We ran DFT (r2SCAN) on the (100) surface of SrPd2Au4 (I4/mmm) (7.0 Å film) and found that its specific surface energy is 1.0 J/m².

We ran DFT (r2SCAN) on the (010) surface of lead tin sulfide Pb₂SnS₃ (Pmmn) (18.6 Å film) and found that its specific surface energy is 0.3 J/m².

When the (010) surface of rubidium gold oxide Rb₄Au₂O (C2/m) (10.8 Å film) is calculated with r2SCAN+D3(BJ), the specific surface energy is 0.4 J/m².

We ran DFT (PBEsol) on the (110) surface of LiZrRhPb (F-43m) (11.5 Å film) and found that its specific surface energy is 1.6 J/m².

When the (10-10) surface of Sc3CuZn3Si2 (P-62m) (22.1 Å film) is calculated with hybrid DFT (HSE06) (remark: doubtful: it includes the strain energy of another functional's geometry), the specific surface energy is 1.7 J/m².

When the (010) surface of Nb2VSe4 (C2/m) (3.4 Å film) is calculated with DFT-LDA (remark: not the ground state; doubtful: it includes the strain energy of another functional's geometry), the specific surface energy is 1.0 J/m².

We ran hybrid DFT (HSE06) on the (10-10) surface of MgScGa (P-62m) (6.0 Å film) (remark: doubtful: it includes the strain energy of another functional's geometry) and found that its specific surface energy is 1.5 J/m².

When the (010) surface of copper bismuth oxide CuBiO₂ (C2/m) (3.6 Å film) is calculated with hybrid DFT (HSE06), the specific surface energy is 0.2 J/m².